thallium arsenic selenide (Tl₃AsSe₃) in R3m, (101̄0) plane strained biaxially by +1% | PBE (remark: without LO-TO splitting) | top optical phonon 231 cm-1
cubic Sr2NiWO6 in Fm-3m | PBEsol (remark: doubtful) | mean electron mass 0.66 m_e